Computed values

At the r2SCAN+rVV10 level, H2 adsorbed on a full inhibitor layer of bis(dimethylamino)dimethylsilane (bound by SiMe2(NMe2)2 + H* → SiC4H12N* + C2H7N; 2.1 per nm²) on non-crystalline SiO2 with 4.1 surface OH groups per square nanometer (lateral cell area: 1.45 nm²) (remark: this method missed its lab check on layers' densities and losses; one patch of a glass that a learned potential made; the slab has a lower form) shows an adsorption energy of the intact molecule, negative when bound of -0.07 eV.